[r2SCAN+SOC] W5Ta3 (Im-3m): calculated energy gap = 0.0 eV
[r2SCAN+D3(BJ)-ATM] Ba2SrWO6 (Fm-3m): lowest zone-center optical phonon frequency (negative if imaginary) = -138.9 cm-1, mean electronic dielectric constant ε∞ = 4.102, polarization-averaged long-wavelength refractive index = 2.025, refractive index difference ne − no = 0.000
[r2SCAN+rVV10] tungsten dioxydichloride (Pmc2_1), biaxial ε∥ = -1%, (100) plane: longest center-to-vertex distance in the W coordination polyhedron = 1.773 Å, relative change in the (100) interplanar spacing = 0.253 %
[HSEsol+SOC] InAuMg2 (Fm-3m) (remark: doubtful): Fermi-surface average of vF = 14.58 10⁵ m/s
[r2SCAN] MgLi2SiTe4 (I-42m), -2% uniaxial strain along [100]: strain energy per atom = 0.844 meV atom⁻¹, σ (uniaxial, tension positive) = -0.431 GPa
[HSE06] W2ZrB2 (I4/mmm): calculated energy gap = 0.0 eV
[LDA] AgNaS (Cmme): Debye temperature ΘD from the average sound velocity = 147.4 K
[PBEsol] half-Heusler PdTiGe, biaxial ε∥ = -1.5%, (110) plane (remark: without LO-TO splitting): ω_max(Γ) = 263 cm-1
[PBEsol] HgZnSn2As4 (I-4): V/N = 27 Å³/atom
[PBEsol] Tl2CuAgS4 (I-42m): theoretical density = 6.317 g/cm^3, ⟨dNN⟩ = 2.369 Å, a-axis lattice constant = 5.770 Å, c-axis lattice parameter = 11.19 Å, mean distance d_avg of the 4 nearest atoms from the Tl site = 2.580 Å
[PBEsol] Zn2BeMgTe4 (R3m): bulk modulus K = 48 GPa
[HSE06] AlPO4 (P21), -1.2% biaxial strain in the (001) plane: calculated energy gap = 7.4 eV [measured: unstrained AlPO4 (phase not stated): optical gap = 8.1 eV]
[LDA] Zn2AgSc (Fm-3m): calculated energy gap = 0.0 eV
[LDA] ZrHfS2Te2 (P-3m1): density of states N(E) averaged over approximately EF ± 0.2 eV = 0.337 states/eV per atom, isotropic shear modulus μ (Hill approximation) = 29.16 GPa, isotropic Young's modulus in the Voigt–Reuss–Hill (VRH) scheme = 70.71 GPa, single-crystal elastic constant C11 = 109.8 GPa, single-crystal elastic constant C12 = 21.48 GPa, single-crystal elastic constant C13 = 14.27 GPa
[HISS+SOC] GaMgPt2 (P4/mmm), in the unit cell of Pt2AgGa: density of states N(E) averaged over approximately EF ± 0.2 eV = 0.179 states/eV per atom, Fermi-surface average of vF = 10.47 10⁵ m/s
[PBEsol+D3(BJ)] lanthanum fluoride sulfide (P-6m2): relative energy E_rel (reference: P4/nmm structure) = 82.05 meV atom⁻¹
[PET-OMat-S+D3(BJ) (machine-learned potential)] ordered BaSe0.8Te0.2 (Immm): ΔEf = -2.0 eV atom⁻¹
[PBEsol] Ga3NPAs (P3m1): bulk resistivity × MFP, basal plane = 80.39 10⁻¹⁶ Ω m², VRH Poisson's ratio = 0.287, HV (empirical estimate) = 6.801 GPa, aggregate compressional wave velocity VP = 5.442 km s⁻¹, transverse elastic wave velocity in the polycrystal = 2.973 km s⁻¹, Debye temperature ΘD from the average sound velocity = 377.6 K
[PBEsol] SnLi2MgTe4 (I-4) (remark: without LO-TO splitting): ω_max(Γ) = 331 cm-1
[HSE06] InAl7As5Bi3 (R3m), on the lattice of InAl7As5Sb3: calculated Eg (direct) = 0.600 eV
[GLLB-SC] B2NP (I-42d), ε_[100] = -2%, uniaxial: calculated energy gap = 3.2 eV
[RPA@r2SCAN] WNbSi2C4 (P3m1): ΔEf = 0.1 eV atom⁻¹
[DD-r2SCANH] CH4 (I-43m), at 2 GPa: calculated energy gap = 12.7 eV
[LDA] NbTa2S6 (Cm): calculated energy gap = 0.0 eV